First-principles data

When the reaction Hf(N(CH3)2)CpN* → Hf(N(CH3)2)(Cp)* + N* on Hf/N-terminated HfN(100) is calculated with rev-vdW-DF2, the d$_{TS}$(Hf-N), breaking bond is 2.91 angstrom, the magnitude of the TS imaginary frequency with the slab atoms held fixed is 65 cm-1, the Bader charge on the adsorbate in the transition state (net) is -1.24 e and the zero-point energy correction to the forward activation energy is -0.05 eV.